Calculated properties

the gas-phase protolysis Hf(NH2)I3 + NH3 → Hf(NH2)2I2 + HI by ωB97M-V//ωB97X-D3(BJ) (remark: this method missed its lab check on activation energies; the saddle lies below the separated products) -> ΔH‡ (298 K, singlet path, vs. separated reactants) 59.2 kJ mol⁻¹
α-cristobalite SiO2(101) with 4.9 single silanols per nm², surface O atom (bonded to H and Si, and to V of the adsorbate; level with the adsorbate-free surface's top heavy atom) beside the adsorbed product of the step O-VCl3* + H2O + H2O → O-VCl2(OH)* + HCl + H2O (earlier: VCl4 binds at O-H and loses Cl as HCl), coverage 0.61 per nm² by r²SCAN ΔSCF on r²SCAN+rVV10 geometries (remark: its lab check passed, but had no case like this; the product may have lower forms) -> O 1s core-level binding energy (CLBE, from the surface's pre-adsorption vacuum level, aligned to one measured peak) 539.37 eV, O 1s binding energy shift relative to the substrate peak 1.40 eV, initial-state contribution to the O 1s core-level shift relative to the substrate peak 1.20 eV, O 1s XPS shift due to final-state effects, measured from the substrate's own peak 0.20 eV
amorphous In-Ga-Zn-O (In:Ga:Zn = 1:4:1), O atom (bonded to 3 Ga; 2.67 Å from the defect) at interstitial H (charge +1; as a hydroxyl; nearest metals Ga at 2.3 Å, In at 2.8 Å, Ga at 3.0 Å, Zn at 3.1 Å and Ga at 3.2 Å) by r2SCAN (remark: not checked against measurements; a learned potential made the glass; includes a lasting rearrangement of the glass; without the cell's charged background, about 0.2 eV higher per unit of positive charge; with the core hole its sign may differ) -> O 1s BE shift (initial state only) vs. mean O BE of the defect-free film -0.02 eV, O 1s binding energy shift in the initial-state approximation, relative to the same atom without the defect 0.04 eV
the reaction SiH3N(CH3)2* → N(CH3)2* + SiH3* on Mo/Si-terminated tetragonal MoSi2(110) by rev-vdW-DF2 (remark: this method missed its lab check) -> activation energy (Ea) relative to the adsorbed reactant state 0.74 eV, apparent activation energy relative to the gas-phase reactant -1.06 eV
reaction Ru(dmpd)2* → Ru(dmpd)* + dmpd* on Ru(10-15) precovered with 1.2 dmpd per nm², 1.69 nm² cell, dmpd: 2,4-dimethylpentadienyl by rev-vdW-DF2 (remark: this method missed its lab check on clean surfaces' barriers; a lower path may have been missed; the saddle is mainly another motion than the bond's breaking; DFT didn't follow the whole path) -> apparent activation energy relative to the gas-phase reactant -2.89 eV
a Si vacancy near the interface of HfO2/SiO2 on Si(110), 6.5 Å into the Si from interface 1, the upper (110) face of Si against SiO2, at a site bonded to 4 Si by HSE06 (remark: one site in one model; one charge is only metastable; a nearby site is lower; a lower state of another sort isn't counted; this method missed its lab check) -> charge transition level above the Si VBM for +2 → +1, at the fixed geometry of the initial charge state -0.07 eV, lattice relaxation energy following the vertical +2 → +1 transition 0.13 eV, charge transition level above the Si VBM for +1 → +2, at the fixed geometry of the initial charge state -0.38 eV, lattice relaxation energy following the vertical +1 → +2 transition 0.18 eV, mass-weighted displacement ΔQ between charge states +2 and +1 2.1 amu^½ Å
c-elemental silicon, Zn_Si-Co_i associate, charge 0, spin 1/2, about Cs symmetry, nucleus: Si with 3 Si at 2.33 to 2.37 Å, 1 Zn at 2.44 Å and 1 Co at 2.64 Å, 2.64 Å from the atom with the most spin, mean of 2 alike by HSE06 (remark: the ground state is unsure; may be spin-contaminated) -> atomic spin population (Voronoi partitioning) -0.038 electrons, Ns↑ − Ns↓ in the atom's PAW sphere 0.002 electrons, integrated p spin density inside the atomic PAW sphere -0.018 electrons
the reaction MoI4* → MoI3* + I* on Mo(110) precovered with 3.6 C2H5 per nm², 1.12 nm² cell by optB88-vdW//rev-vdW-DF2 (remark: the same calculation in rev-vdW-DF2 missed its lab check on clean surfaces' barriers; the barrier may be too high, as the path starts above the reactants' lowest state; the saddle has no imaginary mode on a rigid slab; the layer rearranges into a higher form than its reference, and a lower one may exist) -> apparent activation energy relative to the gas-phase reactant -4.94 eV
baddeleyite-type hafnium(IV) oxide, W_Hf-Y_Hf associate, global-minimum configuration found for each charge state by DD-r²SCAN (remark: the supercell may bias an open shell's anisotropy; not checked against measurements) -> formation energy shift per percent of tensile biaxial (001) strain, q = -1, at EF = EV -114 meV/%, dE_f/dε (uniaxial stress ∥ [100], tensile ε > 0, q = -1, EF = E_VBM) -80 meV/%
vitreous Si2N2O, reaction Si-N + H2S → Si-SH + H-N of one molecule with one Si-N bond, 1.87 Å bond (chosen for low TS and low product), Si attacked with 1 O and 3 N neighbours, leaving N with 3 Si neighbours at 89° and 153° to the bond by transition-state theory on r²SCAN+rVV10 (remark: not checked against measurements; a learned potential made the glass; may be several orders of magnitude too high; a higher saddle may lie on the way; no tunnelling or back reaction) -> log10 rate coefficient (s⁻¹, molecule already at the bond, 25 °C) -4.8, log10 of the number of reactions per bond per second at 25 °C when equilibrated with the gas at 1 bar -21.0
gaseous Hf(NMe2)2(OMe), name: bis(dimethylamido)(methoxo)hafnium by G0W0@ωB97X-D3(BJ)//ωB97X-D3(BJ) (remark: not checked against measurements) -> binding energy of occupied level 19, counted from the highest, with levels of like energy grouped 26.9 eV, binding energy of occupied level 20, counted from the highest, with levels of like energy grouped 29.9 eV, binding energy of occupied level 21, counted from the highest, with levels of like energy grouped 39.1 eV
Mn at the Σ3 (112) symmetric tilt boundary with a [1-10] tilt axis in fcc iridium, substitutional (Ir replaced), solute loading 1.38 atoms per nm² by LDA + Landauer transport (remark: the same calculation in r2SCAN missed its lab check on pure metals' clean boundaries; what a magnetic solute adds depends strongly on the functional; may not be converged) -> excess specific resistance relative to the clean boundary 0.042 fΩ m², RA product 0.599 fΩ m², mean electron reflectivity 54.7 %, ballistic Landauer conductance per unit area 0.9140 ×10¹⁵ S/m²
molybdenum monocarbide [P-6m2], Na dissolved, element-rich limits at μi = μi(pure element) or where a vacancy formation energy reaches zero, other compounds neglected by PBEsol on r²SCAN geometries (remark: the same calculation in r2SCAN missed its lab check; this route is in doubt) -> Mo-rich equilibrium activation enthalpy of diffusion via V_Mo, with its most stable site as the zero of energy 8.68 eV, equilibrium Ea for Mo-vacancy-assisted diffusion from the ground-state site, C-rich 8.23 eV
porous OSG (SiCOH) with CH3/Si = 2/3 (Si27C18O45H54 cell), reaction Si-CH3 + H2S → Si-SH + CH4 of one molecule with one Si-CH3 bond, mean from a sample of 3 typical bonds by PBE0-D3(BJ) on r²SCAN+rVV10 geometries (remark: the same calculation in r2SCAN+rVV10 missed its lab check on reaction energies; the glass is a bond-switching model) -> E(reacted glass) + E(gas-phase by-product) − E(pristine glass) − E(gas-phase reactant) -0.64 eV
C2H6 adsorbed on bare wurtzite ZnO(10-10), coverage 0.75 per nm², intact by HSE06-D3//r²SCAN+rVV10 -> adsorption energy (negative if bound) -0.44 eV
single Cr adatom at a close-packed step of Pt(100) by transition-state theory on r²SCAN+rVV10 (remark: this method missed its lab check on barriers) -> downhill hop rate across the step edge, per path, 25 °C 7.6e-05 s⁻¹, downhill hop rate across the step edge, per path, 100 °C 0.18 s⁻¹, downhill hop rate across the step edge, per path, 250 °C 1200 s⁻¹, downhill hop rate across the step edge, per path, 400 °C 170000 s⁻¹